DFT results

PBE0-D3(BJ)/SMD//B3LYP-D4 gives the aqueous oxidation of the Si-Ge bond of Si(GeH3)(OH)2-GeH3 (a cluster model of SiGe) by peracetic acid with HF (extra explicit H2O: 3, etchant: 1 M and preassociated, oxidation: multistep) (remark: this method missed its lab check) a Gibbs energy change ΔG for forming the prereaction complex from the separated reactants at 25 °C of 5.7 kJ/mol, a ΔG at 25 °C from the separated reactants to the first transition state (Si–O bond formation with hydrogen transfer) of 67.6 kJ/mol, a free energy of the adduct intermediate relative to the isolated reactants at 25 °C of 49.8 kJ/mol, a Gibbs free energy of TS2 (Ge–O bond formation, Si–Ge and O–O bond cleavage) relative to the separated reactants at 25 °C of 69.9 kJ/mol and a ΔG of the product complex vs. separated reactants (25 °C) of -457.0 kJ/mol. r²SCAN gives an In atom (neighbours O at 2.07, 2.16, 2.21 and 2.21 Å; nearest metal In at 3.08 Å; 1.99 Å from the defect) with the most spin in its sphere at an O vacancy (charge +1; the missing O was bonded to 3 In and 1 Ga; nearest metals In at 2.0 Å, In at 2.1 Å, In at 2.4 Å, Ga at 2.4 Å and Ga at 2.9 Å) in amorphous InGaZnO4 (a-InGaZnO4) (remark: a learned potential made the glass; this form is never the stable one in HSE06) an integrated s spin density within the atom's PAW sphere of 0.139 electrons, a l = 1 projected spin population in the atom's PAW augmentation sphere of 0.092 electrons and a d spin density integrated over the atom's PAW sphere of 0.005 electrons. r2SCAN+rVV10 gives an unsupported (11-20) nanosheet of 10 cation layers taken from the wurtzite polymorph of AlN (P6_3mc) (H2O coverage of 3 per 27 Å² on each side) (remark: not checked against measurements) an in-plane surface stress τ in the direction of the 4.97 Å cell vector (positive in tension) of 0.30 N/m, an in-plane surface stress normal to the 4.97 Å lattice vector (positive = tensile) of -0.37 N/m and an absolute value of the shear surface stress τxy with x parallel to the 4.97 Å lattice vector of 0.62 N/m. PBEsol on r2SCAN geometries predicts that Ti-site Pd in amorphous Ti42C17N41 (avg. over sites) (remark: not checked against measurements; a learned potential made the glass; some hops end in hardly any well; some hops differ from the host atom's; sites were chosen for an easy hop of the host's atom) has a vacancy-mechanism activation energy referenced to Ti self-diffusion, ΔEm − Eb with Eb positive for attraction of -0.82 eV. LC-ωPBE-D3(BJ)/SMD//B3LYP-D4 gives the rupture of the Si–N linkage upon H2PO4⁻ attack on Si(NH2)3–NH2 (a molecular model of silicon nitride) in aqueous media (3 added explicit waters, c(etchant) = 1 mol/L, associative path instead of the lowest path located) (remark: this method missed its lab check; ωB97M-V's Si-N barriers are far below those from measured etch rates) a ΔG‡(25 °C, largest rise from reactants or any earlier minimum) of 37.6 kJ/mol. ωB97M-V//ωB97X-D3(BJ) predicts that gaseous FeI(CO)3 (name: tricarbonyliodoiron) (remark: not checked against measurements; a ground state's spin is unsure; probably a little low, as the bonds to iodine come out too short) has a vertical photodetachment energy of the anion of 3.07 eV. RPBE//r2SCAN+rVV10 gives the reaction WOCl4 → WOCl* + Cl* + Cl* + Cl* (in which further bonds part too) on clean W(110) (surface cell area 1.13 nm²) (remark: not checked against measurements; other bonds change too) a ΔE, separated reactants → adsorbed products, annealed surface of -4.53 eV. r2SCAN+rVV10 gives one HF molecule in a-SiC:H with 42 at.% H (modeled as Si40C44H60) (single-cell bottleneck, ring: 12 Si + 12 C, centre to nearest atom of unperturbed glass: 1.52 Å, shortest contact: H–H 1.15 Å) (remark: not checked against measurements; the glass is a bond-switching model) an activation energy for permeation, from the gas phase to the top of the easiest path through the glass of 0.72 eV, an ETS − E_min for diffusion (TS: highest point of the easiest path through the glass, min: lowest-energy site) of 1.09 eV and a permeation-barrier zero-point correction ΔE_ZPE of 0.06 eV.